tetragonal cadmium iron sulfide CdFe2S4 in P-421m, no. 113 by r2SCAN meta-GGA => computed min. direct gap 0.64 eV
rhombohedral Ca2AsCl in R-3m, no. 166 by HSE06 hybrid DFT => computed min. direct gap 2.13 eV
rhombohedral Ca3Bi6Te2Cl8 in R-3m, no. 166 by HSE06 hybrid DFT => computed min. direct gap 1.82 eV
WO(PO4) in Pna21 by r2SCAN+U => computed min. direct gap 0.99 eV
monoclinic Rb3BP2 in C2/c, no. 15 by HSE06 hybrid DFT => computed min. direct gap 2.25 eV
Ag2V2O7 in C2/m by r2SCAN meta-GGA => computed min. direct gap 0.63 eV
orthorhombic MoBrF2 in Immm, no. 71 by r2SCAN+rVV10 => computed min. direct gap 2.07 eV
triclinic copper beryllium gallium telluride CuBe3GaTe5 in P1, no. 1 by HSE06 hybrid DFT => computed min. direct gap 2.56 eV
monoclinic potassium copper silver phosphide K3Cu2AgP2 in C2/m, no. 12 by HSE06 hybrid DFT => computed min. direct gap 2.05 eV
LiCd2InS4 in Cm by HSE06 hybrid DFT => computed min. direct gap 2.36 eV, theoretical density 4.06 g cm⁻³, energy above the lowest-energy combination of other phases 22 meV atom⁻¹
rhombohedral manganese fluoride MnF in R-3m, no. 166 by HSE06 hybrid DFT => computed min. direct gap 2.31 eV, theoretical density 4.00 g cm⁻³
NaInTe2 in I-42d by HSE06 hybrid DFT => computed min. direct gap 2.12 eV, theoretical density 4.21 g cm⁻³, energy above the lowest-energy combination of other phases -36 meV atom⁻¹
rhombohedral lithium lutetium oxide LiLuO2 in R-3m, no. 166 by PBE0 => computed min. direct gap 7.04 eV, theoretical density 7.66 g cm⁻³, energy above the lowest-energy combination of other phases 89 meV atom⁻¹
rhombohedral calcium mercury oxide CaHgO2 in R-3m, no. 166 by HSE06 hybrid DFT => computed min. direct gap 4.31 eV, theoretical density 6.48 g cm⁻³, energy above the lowest-energy combination of other phases -129 meV atom⁻¹
1T-Li2MnO2 by HSE06 hybrid DFT => computed min. direct gap 4.44 eV
monoclinic potassium magnesium chromium fluoride K4MgCr2F11 in C2/c, no. 15 by HSE06 hybrid DFT => computed min. direct gap 3.33 eV, theoretical density 2.99 g cm⁻³
monoclinic palladium platinum chloride PdPt2Cl6 in C2/m, no. 12 by HSE06 hybrid DFT => computed min. direct gap 2.00 eV
rhombohedral Ca2NBr in R-3m, no. 166 by r2SCAN+rVV10 => computed min. direct gap 2.74 eV
orthorhombic GeNBr in Pca21, no. 29 by HSE06 hybrid DFT => computed min. direct gap 4.01 eV
triclinic FeVO4 by HSE06 hybrid DFT => computed min. direct gap 3.63 eV, theoretical density 3.65 g cm⁻³; vs lab value: optical gap 2.1 eV, density 3.6 g/cm³
Tl3CdSbO5 in C2/m by HSE06 hybrid DFT => computed min. direct gap 2.35 eV
monoclinic lutetium titanium oxide Lu2TiO5 in P21/m, no. 11 by HSE06 hybrid DFT => computed min. direct gap 5.20 eV
KTaS3 in Pnma by r2SCAN meta-GGA => computed min. direct gap 1.12 eV
Bi2SnTe4 in R-3m by r2SCAN meta-GGA => computed min. direct gap 0.84 eV